DFT results

LiAgC2 (P-6m2), (11-20) surface, 5.6 Å film
functional: r2SCAN
surface energy: 0.33 J/m^2

(100) Ti5MoCu2 surface (I4/mmm, no. 139), 8.9 Å slab
functional: HSE06
remark: doubtful: it includes the strain energy of another functional's geometry
surface energy: 2.02 J/m^2

(001) AgAs2 surface (P21/c, no. 14), 7.7 Å slab
functional: PBEsol
surface energy: 0.81 J/m^2

(100) ScAgAs2 surface (P4/nmm, no. 129), 9.6 Å slab
functional: HSEsol
remark: doubtful: it includes the strain energy of another functional's geometry
surface energy: 1.22 J/m^2

HfZr2TiN4 (P4mm), (110) surface, 4.5 Å film
functional: r2SCAN+SOC
remark: doubtful: it includes the strain energy of another functional's geometry
surface energy: 1.55 J/m^2

Au4Ag3 (Immm), (010) surface, 10.2 Å film
functional: PET-OMAD-S (machine-learned potential)
surface energy: 1.19 J/m^2

(100) FeRhCu2 surface (I-4m2, no. 119), 5.5 Å slab
functional: r2SCAN
surface energy: 2.14 J/m^2

(110) SrTl surface (Pm-3m, no. 221), 17.0 Å slab
functional: r2SCAN+D3(BJ)
surface energy: 0.68 J/m^2

(110) Sc4Te4Se surface (C2/m, no. 12), 15.1 Å slab
functional: HSE06
remark: doubtful: it includes the strain energy of another functional's geometry
surface energy: 0.93 J/m^2

(110) Ta2Mo3 surface (P4/mmm, no. 123), 9.0 Å slab
functional: HSE06
remark: doubtful: it includes the strain energy of another functional's geometry
surface energy: 3.06 J/m^2

(110) ordered Ba0.5Ca0.5Au surface (Fm-3m, no. 225), 10.7 Å slab
functional: LDA
surface energy: 0.70 J/m^2

(110) cubic double perovskite BYNO surface, 11.9 Å slab
functional: MACE-MPA-0 (machine-learned potential)
surface energy: 1.21 J/m^2

(10-10) Rb2LiCrBr6 surface (P-3m1, no. 164), 6.3 Å slab
functional: HSE06
surface energy: 0.09 J/m^2

(11-20) Ba2PtCu surface (R3m, no. 160), 4.4 Å slab
functional: r2SCAN
surface energy: 0.55 J/m^2

(001) TiSi2-type titanium digermanide surface, 6.5 Å slab
functional: LDA
remark: doubtful: it includes the strain energy of another functional's geometry
surface energy: 1.93 J/m^2

(100) ScFeSi surface (I4/mmm, no. 139), 7.7 Å slab
functional: PBEsol
surface energy: 2.33 J/m^2